HCOOH(ad) → HCOO(ad) + H(ad) on EtCp/Rh(111) (EtCp precoverage 1.9 × 10¹⁴ cm⁻²), supercell area of 1.57 nm² by r2SCAN+rVV10//rev-vdW-DF2 (remark: the same calculation in rev-vdW-DF2 missed its lab check on clean surfaces' barriers; any barrier to entering the layer is left out; the slab's lower magnetic state isn't used) -> energy of the transition state relative to the gas-phase reactant -0.69 eV
surface reaction (CH3)2NNH2(ads) → N(CH3)2(ads) + NH2(ads) on CH2CHCH2-covered Ru(0001) (2.9 CH2CHCH2 per nm²), supercell area of 1.02 nm² by rev-vdW-DF2 (remark: this method missed its lab check on clean surfaces' barriers; any barrier to entering the layer is left out) -> energy of the transition state relative to the gas-phase reactant -0.68 eV
HCHO* dissociation to HCO* and H* on the PhEt-covered Mo(110) surface (1.7 PhEt/nm²), 1.75 nm² cell, PhEt: ethylbenzene by RPBE//rev-vdW-DF2 (remark: the search may have missed a lower arrangement of the layer; any barrier to entering the layer is left out) -> energy of the transition state relative to the gas-phase reactant -0.94 eV